RbKNa₂S₂ (space group No. 99), T = 300 K / r2SCAN+rVV10 / cubic-to-harmonic force ratio in percent at classical thermal displacements: 24 / four-phonon scattering as a percentage of all scattering of heat-carrying phonons: 14 / percentage contribution of tunneling to thermal conductivity: 8
tetragonal LaBiOS₂ / r2SCAN+SOC (remark: The undoped crystal's own electrons and holes change the coefficient by 10 μV/K or more up to 10¹⁸ per cm³ at 600 K and up to 10¹⁹ at 900 K, and the second set's often at heavier doping and lower temperature too. Those values, of which some even have their sign reversed, hang on the gap, and on giving electrons and holes the same relaxation time. r2SCAN usually makes a gap too narrow. HSE06 gives these bands a gap of 0.68 eV) / thermopower of the undoped material at room temperature assuming DOS-proportional scattering: -374 uV/K / thermopower of the undoped material at 600 K assuming DOS-proportional scattering: -238 uV/K / thermopower of the undoped material at 900 K assuming DOS-proportional scattering: -206 uV/K